the reaction H2* → 2 H* on Mo(110) precovered with 1.7 (CH3)3CN per nm², 1.75 nm² cell / rev-vdW-DF2 (remark: this method missed its lab check on clean surfaces' barriers; the clean surface's cell may differ in width) / energy of the transition state less that on the clean surface, both relative to the gas 0.01 eV
surface reaction H2(ad) → 2 H(ad) on Rh(111) with coadsorbed cyclopentadienyl at 2.5 nm⁻², 1.57 nm² of surface per periodic cell / r2SCAN+rVV10//rev-vdW-DF2 (remark: the same calculation in rev-vdW-DF2 missed its lab check on clean surfaces' barriers; the slab's lower magnetic state isn't used; the clean surface's cell may differ in width; the top lies below the separated reactants or products) / energy of the transition state less that on the clean surface, both relative to the gas 0.22 eV
dissociation of adsorbed H2O into adsorbed OH and H on O-covered, Si-terminated tetragonal MoSi2(112) (14.5 O nm⁻²), 1.24 nm² of surface per periodic cell / RPBE//rev-vdW-DF2 (remark: the layer has a lower arrangement that the search missed; the barrier may be too high, as the path starts above the reactants' lowest state; the surface itself rearranges; the layer rearranges into a higher form than its reference, and a lower one may exist; may include a further rebuilding of the surface) / energy of the transition state less that on the clean surface, both relative to the gas 0.37 eV
the reaction RuCp2* → Ru(cyclo[CCHCHCHCH])(Cp)* + H* on Ru(0001) precovered with 5.0 O per nm², 1.59 nm² cell / RPBE//rev-vdW-DF2 / energy of the transition state less that on the clean surface, both relative to the gas 0.28 eV
reaction Al(CH3)3* → Al(CH3)2* + CH3* on Al/Ni-terminated NiAl(110) precovered with 7.5 CH3 per nm², 0.94 nm² of surface per periodic cell / r2SCAN+rVV10//rev-vdW-DF2 (remark: the same calculation in rev-vdW-DF2 missed its lab check on clean surfaces' barriers; the barrier may be too high, as the path starts above the reactants' lowest state; the saddle has no imaginary mode on a rigid slab; it binds differently on the clean surface) / energy of the transition state less that on the clean surface, both relative to the gas 1.42 eV
reaction Ni(CH2CHCH2)(Cp)* → Ni(CH2CHCH2)* + (Cp)* on Ni/Si-terminated NiSi(111) precovered with 13.0 Si per nm², 1.16 nm² of surface per periodic cell / r2SCAN+rVV10//rev-vdW-DF2 (remark: the same calculation in rev-vdW-DF2 missed its lab check on clean surfaces' barriers; the clean surface was searched harder than the layer; DFT didn't follow the whole path; it binds differently on the clean surface; the clean surface's value is doubtful) / energy of the transition state less that on the clean surface, both relative to the gas 2.07 eV
splitting of adsorbed O2 into 2 oxygen adatoms on the (111) surface of iridium precovered with 1.2 ethylcyclopentadienyl ligands per square nanometer, 1.61 nm² of surface per periodic cell / rev-vdW-DF2 (remark: this method missed its lab check on clean surfaces' barriers; the clean surface's cell may differ in width) / energy of the transition state less that on the clean surface, both relative to the gas -0.01 eV
reaction Cu(dmap)2* → Cu(CH3N(CH3)CH2C(CH3)O)(dmap)* + H* on Al-terminated θ-CuAl2(001) precovered with 1.1 dmap per nm², 1.83 nm² cell, dmap: 1-dimethylamino-2-propoxide / r2SCAN+rVV10//rev-vdW-DF2 (remark: the same calculation in rev-vdW-DF2 missed its lab check on clean surfaces' barriers; the surface itself rearranges; it binds differently on the clean surface) / energy of the transition state less that on the clean surface, both relative to the gas 0.55 eV
reaction ScBr* → Sc* + Br* on Al/Sc-terminated Al3Sc(111) precovered with 12.1 N per nm², 1.16 nm² of surface per periodic cell / optB88-vdW//rev-vdW-DF2 (remark: the same calculation in rev-vdW-DF2 missed its lab check on clean surfaces' barriers; the layer has a lower arrangement that the search missed; the barrier may be too high, as the path starts above the reactants' lowest state; the saddle has no imaginary mode on a rigid slab; the surface itself rearranges; the layer rearranges into a higher form than its reference, and a lower one may exist; may include a further rebuilding of the surface) / energy of the transition state less that on the clean surface, both relative to the gas -2.51 eV
TiSi2(111) surface reaction Si3H8* → SiH3SiH2SiH2* + H* (C54 structure, Si-terminated slab, 10.3 at./nm² of preadsorbed Cl), 1.36 nm² of surface per periodic cell / r2SCAN+rVV10//rev-vdW-DF2 (remark: the same calculation in rev-vdW-DF2 missed its lab check on clean surfaces' barriers; the layer has a lower arrangement that the search missed; the surface itself rearranges; counts from the reactant's rearranged layer; the top may be too high, as its layer is in a higher form than the reactant's; may include a further rebuilding of the surface; it binds differently on the clean surface) / energy of the transition state less that on the clean surface, both relative to the gas 2.48 eV
the reaction OH* → H* + O* on Al-terminated RuAl(100) precovered with 20.5 O per nm², 1.07 nm² cell / optB88-vdW//rev-vdW-DF2 (remark: the same calculation in rev-vdW-DF2 missed its lab check on clean surfaces' barriers; the layer has a lower arrangement that the search missed; the barrier may be too high, as the path starts above the reactants' lowest state; the saddle has no imaginary mode on a rigid slab; the surface itself rearranges; may include a further rebuilding of the surface) / energy of the transition state less that on the clean surface, both relative to the gas 0.59 eV